{"formula": "bare Cu(111)", "case": "reaction [C2H3O2]* + AlMe2(OiPr) → Me* + [C2H3O2]AlMe(OiPr)* (AlMe2(OiPr) = isopropoxodimethylaluminium) at a full inhibitor layer of acetic acid (bound by AcOH → C2H3O2* + ½ H2; 6.7 per nm²), less one molecule per cell,, 1.48 nm² cell", "xc": "r²SCAN+rVV10", "length of the reacting Al–O bond in the transition-state structure [Å]": 2.19, "length of the reacting Al–C bond in the transition-state structure [Å]": 2.17, "length of the reacting C–Cu bond in the transition-state structure [Å]": 2.24}
{"formula": "amorphous Al₂O₃ with 7.2×10¹⁴ OH/cm²", "case": "reaction [C2H3O2]* + AlMe2(OiPr) → Me* + [C2H3O2]AlMe(OiPr)* (AlMe2(OiPr) = isopropoxodimethylaluminium) at a full inhibitor layer of acetic acid (bound by AcOH + OH* → C2H3O2* + H2O; 5.4 per nm²), simulation cell cross-section 1.11 nm²", "xc": "r²SCAN+rVV10", "remark": "one patch of a glass that a learned potential made; the reference layer relaxed to a lower form; the slab has a lower form", "shorter reacting Al-O distance at the transition state [Å]": 2.06, "longer reacting Al–O bond distance at the saddle point [Å]": 3.44, "shorter reacting C-Al distance at the transition state [Å]": 2.22, "longer reacting C–Al bond distance at the saddle point [Å]": 2.23}